Simulation summary

HSE06 run on m-zirconium oxide, complex of an O vacancy defect and H in an interstitial position (Vac_O–H_i), charge -2, spin 1/2, on the O site with 4 Zr at a mean 2.21 Å, about C1 symmetry, nucleus: Zr with 6 O at 2.08 to 2.27 Å, 3.44 Å from the atom with the most spin (remark: hardly checked against measurements for such a metal; the orbital term is left out, and may be large; the isotropic part lacks core polarization) finished: axial ⁹¹Zr hyperfine coupling b (A∥ = a + 2b) = -6.59 MHz
r²SCAN on HSE06 geometries run on HfZrO4 (Pc), vacancy of O next to a vacancy of O, polar orthorhombic phase, Hf and Zr in alternate (001) planes, charge +1, spin 1/2, on the O site with 1 Hf and 2 Zr at a mean 2.11 Å and the O site with 2 Hf and 2 Zr at a mean 2.19 Å, about C1 symmetry, nucleus: Zr with 6 O at 2.10 to 2.21 Å, with the most spin (remark: the isotropic part lacks core polarization; in a test radical the isotropic part was over 25% off the all-electron value) finished: axial ⁹¹Zr hyperfine coupling b (A∥ = a + 2b) = -13.9 MHz